DFT results

rev-vdW-DF2 predicts that subsurface interstitial H beneath the ferromagnetic Co(0001) surface (weakest-bound H at 14.7 atoms/nm² (7/cell), most stable subsurface site at depth ≤ 2.15 Å, others still adsorbed) has a h_H above the clean-surface top atomic plane of -0.88 angstrom, a d_min(H–Co) of 1.74 angstrom, a distance from H to its nearest H neighbor in the adlayer of 2.40 angstrom, a net charge on hydrogen (Bader partitioning) of -0.24 e and a magnetic moment change of the slab of -2.3 μB.